Task: estimate the LAK on r²SCAN+rVV10 geometries result for 2H-MoTe2 (P63/mmc) with F on 6.25% of the Te sites (1.6×10²¹ cm⁻³) (bulk layered crystal, periodic array of neutral dopants, at the undoped r2SCAN+rVV10 lattice, site symmetry 3m, no spin-orbit coupling) (remark: not checked against measurements; another form is close in energy, and other methods may prefer it).
Answer: computed VBM-referenced mean energy of the in-gap impurity band (IB) for majority spin 0.44 eV, computed E_bottom(in-gap impurity band, majority spin) − EV -0.01 eV, computed upper limit of the majority-spin band of impurity gap states above the valence-band maximum (VBM) 0.87 eV, in-gap impurity band filling (majority spin) 50 %, dopant (F) contribution to the spin-majority defect band in the gap 0.0 % and percentage of the dopant-induced majority-spin band in the gap residing on the atoms next to fluorine 69 %

Q: What does RPBE//rev-vdW-DF2 give for the reaction TiCpCl3* → TiCpCl2* + Cl* on Al-terminated γ-TiAl(110) precovered with 3.7 CH3CH(CH2)CH3 per nm² (1.37 nm² cell) (remark: the surface itself rearranges; the barrier may be too high, as the path starts above the reactants' lowest state; the layer rearranges into a higher form than its reference, and a lower one may exist; may include a further rebuilding of the surface; the reactant is unbound in this method, so this means little)?
A: The transition-state energy relative to the adsorbed reactant is 1.89 eV.

Task: estimate the DD-PBE0 result for O-site Cl in amorphous In-Ga mixed oxide ([In]:[Ga] = 1:2) (threefold O site in the pristine host, with Ga at 1.82 Å and In at 2.10 and 2.21 Å) (remark: a learned potential made the glass; not checked against measurements; one site in one model).
Answer: Fermi level, counted upwards from the conduction band minimum, at which the ion takes two electrons and parts into a neutral O vacancy and a distant ion (charge +1) 0.30 eV

Q: What does rev-vdW-DF2 on r²SCAN+rVV10 geometries give for one Kr atom in glassy Sc2O3 (at one cell's bottleneck, in a ring of 5 Sc and 5 O atoms, centred 1.16 Å from the nearest atom of the undisturbed glass, closest contact Kr to O 2.52 Å) (remark: not checked against measurements; a learned potential made the glass; bonds of the glass change; a lower path may be missing)?
A: The percolation barrier for permeation through the glass, measured from the free gas is 5.20 eV and the overall diffusion barrier along the optimal minimum-energy path (MEP) through the glass, referenced to the lowest-energy site is 3.84 eV.

Q: What does r2SCAN meta-GGA give for a Ga atom (bonded to 4 O; 2.94 Å from the defect) at an O vacancy (charge +2; the missing O was bonded to 3 In; nearest metals In at 2.3 Å, In at 2.6 Å, Ga at 2.9 Å, In at 3.3 Å and Ga at 3.4 Å) in amorphous In-Ga-O with In:Ga = 2:1 (remark: not checked against measurements; a learned potential made the glass; without the cell's charged background, about 0.2 eV higher per unit of positive charge; with the core hole its sign may differ)?
A: The Ga 1s XPS binding energy shift (initial-state approximation) referenced to the mean of all Ga sites in the defect-free film is -0.10 eV and the Ga 1s binding energy shift in the initial-state approximation, relative to the same atom without the defect is 0.17 eV.

Task: estimate the optB88-vdW//rev-vdW-DF2 result for scission of surface-bound CHCHCCHCH into surface-bound CHCHCCH and CH on Ir(100) (remark: not checked against measurements).
Answer: reaction energy for separately adsorbed reactants and products -0.03 eV

Task: estimate the RPBE on r²SCAN geometries result for the Ni_i defect in hexagonal molybdenum monocarbide (MoC) (space group P-6m2, hexagonal) (remark: not checked against measurements).
Answer: solution energy of Ni relative to bulk Ni 5.00 eV

Q: What does HSE06 on r²SCAN geometries give for an O atom (bonded to 1 In, 1 Ga and 1 Zn; 1.77 Å from the defect) at interstitial H (charge +1; as a hydroxyl; nearest metals Ga at 2.5 Å, In at 2.7 Å, Zn at 2.8 Å, Ga at 3.1 Å and In at 3.1 Å) in amorphous indium gallium zinc oxide with an atomic ratio of In:Ga:Zn = 3:2:1 (remark: such values missed their lab check; a learned potential made the glass; includes a lasting rearrangement of the glass)?
A: The ¹⁷O quadrupole coupling constant (C_Q) is 4.00 MHz.

Q: What does LAK ΔSCF on r²SCAN geometries give for an In atom (with a share of the trapped electrons; neighbours O at 2.10, 2.11, 2.23 and 2.25 Å; nearest metal In at 2.88 Å; 2.35 Å from the defect) at an O vacancy with one H 2.5 Å away (charge -1; as H on metal; the missing O was bonded to 3 In; the metals nearest to the vacant site are In at 1.9 Å, In at 2.2 Å, In at 2.4 Å, In at 2.5 Å and Ga at 3.6 Å) in amorphous indium gallium zinc oxide with an atomic ratio of In:Ga:Zn = 5:1:6 (remark: not checked against measurements; a learned potential made the glass; it may ionize in a larger cell; metals trap two of the electrons, and in HSE06 such forms are almost never as stable as charge +1; includes a lasting rearrangement of the glass; without the cell's charged background, about 0.2 eV higher per unit of positive charge)?
A: The In 3d BE shift vs. mean In BE of the defect-free film is -0.17 eV.

Task: estimate the RPBE//r²SCAN+rVV10 result for the reaction AlCH3(g) + NH2* → NH(AlH(CH3))* (insertion in a surface bond) at a surface Al atom on H-terminated AlN(0001) apart from the reaction site (H-covered to 0.75 monolayer, next to an H-covered Al, 1.00 nm² periodic surface cell) (remark: not checked against measurements; the surface rearranged as it relaxed).
Answer: energy of the product relative to the separated reactants -2.74 eV

Q: What does DD-PBE0 on HSE06 geometries give for Lu_Hf-Y_Hf in monoclinic hafnium oxide (charge -1, spin 1/2, about C1 symmetry, nucleus: O with 1 Hf at 2.10 Å, 1 Lu at 2.24 Å and 1 Y at 2.34 Å, with the most spin) (remark: this charge is never the stable one)?
A: The a_iso(¹⁷O) is -39.9 MHz, the electron–nuclear dipolar coupling constant T for ¹⁷O (A∥ = A_iso + 2T) is -120 MHz, the nuclear quadrupole coupling constant of ¹⁷O is -14.8 MHz and the ∫(ρ↑ − ρ↓) dV over the atom's Voronoi cell is 0.814 electrons.

Q: What does harmonic transition-state theory on optB88-vdW//rev-vdW-DF2 give for the reaction SiH3CH3* → CH3* + SiH3* on Si-terminated CoSi2(111) precovered with 2.7 Me-amd per nm² (1.49 nm² cell, Me-amd: N,N'-dimethylacetamidinate) (remark: the same calculation in rev-vdW-DF2 missed its lab check on clean surfaces' barriers; the layer has a lower arrangement that the search missed; counts from the reactant's rearranged layer; the top may be too high, as its layer is in a higher form than the reactant's; the barrier may be too low, as DFT didn't follow the whole path)?
A: The log10 γ (reaction probability per gas-phase collision with the surface, no blocking by the layer, 300 °C) is -16.1.